Calculated properties

We ran r²SCAN on Ga<sub>2</sub>Ni<sub>2</sub>YB (#123) (remark: metallic, and in good metals electrons carry most of the heat) and found that its B/G is 1.76, its longitudinal sound velocity v<sub>L</sub> is 5.88 km s⁻¹, its transverse acoustic velocity is 3.34 km s⁻¹, its average elastic wave velocity v<sub>m</sub> is 3.72 km s⁻¹, its Debye temp. is 458 K and its minimum phonon thermal conductivity is 1.2 W/m-K.
We ran r²SCAN on Ag<sub>2</sub>Pt<sub>7</sub>Y<sub>3</sub> (#166) (remark: metallic, and in good metals electrons carry most of the heat) and found that its B/G is 3.36, its longitudinal sound velocity v<sub>L</sub> is 4.11 km s⁻¹, its transverse acoustic velocity is 1.90 km s⁻¹, its average elastic wave velocity v<sub>m</sub> is 2.14 km s⁻¹, its Debye temp. is 240 K and its minimum phonon thermal conductivity is 0.62 W/m-K.
We ran r²SCAN on Al<sub>12</sub>Ga<sub>6</sub>Ag (#148) (remark: metallic, and in good metals electrons carry most of the heat) and found that its B/G is 6.43, its longitudinal sound velocity v<sub>L</sub> is 4.49 km s⁻¹, its transverse acoustic velocity is 1.61 km s⁻¹, its average elastic wave velocity v<sub>m</sub> is 1.83 km s⁻¹, its Debye temp. is 210 K and its minimum phonon thermal conductivity is 0.64 W/m-K.
We ran r²SCAN on Mo<sub>2</sub>VB<sub>4</sub> (#71) (remark: metallic, and in good metals electrons carry most of the heat) and found that its B/G is 1.42, its longitudinal sound velocity v<sub>L</sub> is 9.02 km s⁻¹, its transverse acoustic velocity is 5.44 km s⁻¹, its average elastic wave velocity v<sub>m</sub> is 6.01 km s⁻¹, its Debye temp. is 853 K and its minimum phonon thermal conductivity is 2.5 W/m-K.
When Ba<sub>3</sub>O<sub>2</sub> (#109) is calculated with r²SCAN+rVV10, the B/G is 2.86, the longitudinal sound velocity v<sub>L</sub> is 2.67 km s⁻¹, the transverse acoustic velocity is 1.31 km s⁻¹, the average elastic wave velocity v<sub>m</sub> is 1.47 km s⁻¹, the Debye temp. is 132 K and the minimum phonon thermal conductivity is 0.27 W/m-K.
When C<sub>8</sub>H<sub>10</sub>N<sub>4</sub>Se<sub>2</sub> (#15) is calculated with r²SCAN+rVV10, the B/G is 1.81, the longitudinal sound velocity v<sub>L</sub> is 3.31 km s⁻¹, the transverse acoustic velocity is 1.87 km s⁻¹, the average elastic wave velocity v<sub>m</sub> is 2.08 km s⁻¹, the Debye temp. is 282 K and the minimum phonon thermal conductivity is 0.82 W/m-K.
We ran r²SCAN on PdEu<sub>2</sub>Si<sub>3</sub> (#191) (remark: metallic, and in good metals electrons carry most of the heat) and found that its B/G is 1.47, its longitudinal sound velocity v<sub>L</sub> is 4.78 km s⁻¹, its transverse acoustic velocity is 2.86 km s⁻¹, its average elastic wave velocity v<sub>m</sub> is 3.16 km s⁻¹, its Debye temp. is 339 K and its minimum phonon thermal conductivity is 0.76 W/m-K.
When AgRhCa<sub>2</sub> (#225) is calculated with r²SCAN (remark: metallic, and in good metals electrons carry most of the heat), the B/G is 2.50, the longitudinal sound velocity v<sub>L</sub> is 4.04 km s⁻¹, the transverse acoustic velocity is 2.06 km s⁻¹, the average elastic wave velocity v<sub>m</sub> is 2.31 km s⁻¹, the Debye temp. is 246 K and the minimum phonon thermal conductivity is 0.58 W/m-K.
We ran r²SCAN on HfNi2As (P63/mmc) (remark: metallic, and in good metals electrons carry most of the heat) and found that its B/G is 2.49, its longitudinal sound velocity v<sub>L</sub> is 5.03 km s⁻¹, its transverse acoustic velocity is 2.57 km s⁻¹, its average elastic wave velocity v<sub>m</sub> is 2.88 km s⁻¹, its Debye temp. is 356 K and its minimum phonon thermal conductivity is 0.97 W/m-K.
When Mn<sub>2</sub>Zr<sub>2</sub>Si<sub>2</sub>C (#12) is calculated with r²SCAN (remark: metallic, and in good metals electrons carry most of the heat), the B/G is 1.54, the longitudinal sound velocity v<sub>L</sub> is 7.00 km s⁻¹, the transverse acoustic velocity is 4.13 km s⁻¹, the average elastic wave velocity v<sub>m</sub> is 4.58 km s⁻¹, the Debye temp. is 564 K and the minimum phonon thermal conductivity is 1.5 W/m-K.
When Y<sub>4</sub>NSe<sub>2</sub>S (#10) is calculated with r²SCAN (remark: metallic, and in good metals electrons carry most of the heat), the B/G is 1.53, the longitudinal sound velocity v<sub>L</sub> is 5.72 km s⁻¹, the transverse acoustic velocity is 3.38 km s⁻¹, the average elastic wave velocity v<sub>m</sub> is 3.75 km s⁻¹, the Debye temp. is 405 K and the minimum phonon thermal conductivity is 0.92 W/m-K.
When Pt<sub>6</sub>Pd<sub>2</sub>LaCaB<sub>2</sub> (#191) is calculated with r²SCAN (remark: metallic, and in good metals electrons carry most of the heat), the B/G is 2.50, the longitudinal sound velocity v<sub>L</sub> is 4.48 km s⁻¹, the transverse acoustic velocity is 2.29 km s⁻¹, the average elastic wave velocity v<sub>m</sub> is 2.56 km s⁻¹, the Debye temp. is 301 K and the minimum phonon thermal conductivity is 0.78 W/m-K.